First-principles data

With DD-PBE0 on HSE06 geometries, we obtain for a substitutional Pt impurity at the Ga site in GaN (charge +2, spin 1/2, about Cs symmetry, nucleus: Ga with 4 N at 1.92 to 2.01 Å, 3.21 Å from the atom with the most spin, mean of 4 alike) (remark: the isotropic part lacks core polarization) a Fermi contact term for ⁶⁹Ga of -16.1 MHz and a dipolar hyperfine coupling T(⁶⁹Ga) (A∥ = A_iso + 2T) of -0.73 MHz.